Formula; System; Functional; Remark; Result
polar o-HfO₂ with 6.25% of the cations replaced by Er and 1.56% of the O sites left vacant as compensation; biaxially strained (-2%) (001) film, single Hf₃₀Er₂O₆₃ SQS, coherent polarization reversal, O-crossing path through Pbcm (cation planes traversed); DFT (PBEsol); not checked against measurements; "ferroelectric switching barrier 143.0 meV per formula unit; reaction energy of polarization switching, E_final − E_initial, without dopant rearrangement 2.3 meV per formula unit; c-axis spontaneous polarization, half the polarization change on switching 66.6 μC cm⁻²"
polar o-HfO₂ with 6.25% of the cations replaced by Mg and 3.12% of the O sites left vacant as compensation; Hf₃₀Mg₂O₆₂ SQS (one configuration), (111) film strained biaxially by -2%, collective polarization reversal with role reversal of polar and spacer layers; HSE06 on r2SCAN+rVV10 geometries; not checked against measurements; ferroelectric switching barrier 52.2 meV per formula unit
polar Pca2₁ Hf₀.₅Zr₀.₅O₂ with cation-site fractions of 3.12% Ge and 3.12% Ti; stress-free, single Hf₁₅Zr₁₅GeTiO₆₄ special quasirandom structure, lowest-barrier path found without constraints for polarization reversal in 32 formula units; DFT (PBEsol); "not checked against measurements; may be too low; the saddle is unconfirmed"; ferroelectric switching barrier 27.5 meV per formula unit
polar o-phase of Hf₀.₅Zr₀.₅O₂ (Pca2₁); biaxially strained (-2%) (011) film, single Hf₁₆Zr₁₆O₆₄ SQS, coherent polarization reversal, O-crossing path through Pbcm (cation planes traversed); r2SCAN+rVV10; not checked against measurements; "ferroelectric switching barrier 138.3 meV per formula unit; c-axis spontaneous polarization, half the polarization change on switching 65.6 μC cm⁻²; out-of-plane spontaneous polarization 47.2 μC cm⁻²"
wurtzite ZnO alloyed with Be at 25% of the cation sites; (0001) film, biaxial strain ε = -3%, one Zn₃₆Be₁₂O₄₈ quasirandom cell, lowest-lying unconstrained +P to −P path found, 48 f.u.; DFT (r2SCAN); not checked against measurements; ferroelectric switching barrier 43.1 meV per formula unit
polar Pca2₁ ZrO₂ with cation-site fractions of 9.38% Sc and 9.38% V; σ = 0, Zr₂₆Sc₃V₃O₆₄ SQS (one configuration), homogeneous P reversal through P4_2/nmc; DFT (LDA); not checked against measurements; "ferroelectric switching barrier 17.1 meV per formula unit; reaction energy of polarization switching, E_final − E_initial, without dopant rearrangement 3.3 meV per formula unit; c-axis spontaneous polarization, half the polarization change on switching 47.3 μC cm⁻²"
wz-AlN with Hf and compensating vacancies on 6.25% and 2.08% of the cation lattice sites, respectively; uniform switching path through layered-hexagonal, (0001) film, ε_biax = -3%, one quasirandom Al₄₄Hf₃N₄₈ cell; DFT (LDA); not checked against measurements; "ferroelectric switching barrier 559.1 meV per formula unit; reaction energy of polarization switching, E_final − E_initial, without dopant rearrangement 3.5 meV per formula unit; c-axis spontaneous polarization, half the polarization change on switching 144.8 μC cm⁻²"
Mg/Zr co-substituted wurtzite AlN with cation-site fractions of 8.33% Mg and 8.33% Zr; (0001) film, biaxial strain ε = +2%, one Al₄₀Mg₄Zr₄N₄₈ quasirandom cell, lowest-lying unconstrained +P to −P path found, 48 f.u.; DFT (r2SCAN); not checked against measurements; ferroelectric switching barrier 68.9 meV per formula unit
wurtzite BeO alloyed with Zn at 4.17% of the cation sites; zero pressure, single Be₄₆Zn₂O₄₈ SQS realization, uniform (no nucleation or domain walls) switching through the layered hexagonal structure; HSE06 on r2SCAN+rVV10 geometries; not checked against measurements; ferroelectric switching barrier 255.9 meV per formula unit
polar orthorhombic (Pca21) Hf0.5Zr0.5O2 with N on 3.12% of the anion sites and F on 3.12% of the anion sites; stress-free, one quasi-random Hf16Zr16O60N2F2 cell, lowest unconstrained path found for polarization reversal in 32 formula units; DFT (LDA); not checked against measurements; ferroelectric switching barrier 57.7 meV per formula unit
substoichiometric polar Pca2_1 ZrO₂ with uncompensated oxygen vacancies occupying 1.56% of the O sublattice; Zr₃₂O₆₃ supercell of a (111) film at -2% biaxial strain, uniform switching path through the tetragonal structure; r2SCAN+rVV10; not checked against measurements; "ferroelectric switching barrier 32.7 meV per formula unit; reaction energy of polarization switching, E_final − E_initial, without dopant rearrangement -1.7 meV per formula unit; c-axis spontaneous polarization, half the polarization change on switching 59.3 μC cm⁻²; out-of-plane spontaneous polarization 35.4 μC cm⁻²"
polar orthorhombic (Pca21) ZrO2 with Sn on 6.25% of the cation sites; (001) film at +2% biaxial strain, one quasi-random Zr30Sn2O64 cell, lowest unconstrained path found for polarization reversal in 32 formula units; DFT (r2SCAN); "not checked against measurements; the path passes a structure below both polar states; its saddle is one of uniform reversal"; ferroelectric switching barrier 6.2 meV per formula unit